Q: What does r2SCAN+rVV10 give for a surface W atom (bonded to 10 W, and to F of the adsorbate; 0.1 Å above the adsorbate-free surface's top heavy atom; one of 5 alike) beside reacted ClF3 (split into Cl (on W) and 3 × F (on W)) on bare W(110) (coverage 0.88 per nm²) (remark: other products may be lower)?
A: The shortest W–W bond length is 2.62 angstrom, the maximum W–W bond length is 3.20 angstrom and the interatomic distance of the W-F bond (substrate to adsorbate) is 2.12 angstrom.